{"compound": "Fe2Co3NiO8", "space_group": "R-3m, #166", "method": "DFT-PBE", "remark": "doubtful", "mixing energy relative to FeNi2O4 and FeCo2O4 in the Fd-3m structure [meV atom⁻¹]": -22.00}